DFT results

r²SCAN gives a (110)-oriented slab of Li (thickness ≈ 10 Å) an electronic density of states near the Fermi level (within about 0.2 eV) of 0.466 states/eV per atom. r²SCAN gives GdY2Fe9 [R3m] a magnetization M of 2.24 μB per atom. r²SCAN predicts that the (110) surface of YAuPb [F-43m] (11.9 Å film) has an electronic density of states near the Fermi level (within about 0.2 eV) of 0.373 states/eV per atom. HSE06 predicts that a (11-20) slab of hexagonal InN (d$_{slab}$ = 9.0 Å) has an ionization energy of 5.98 eV.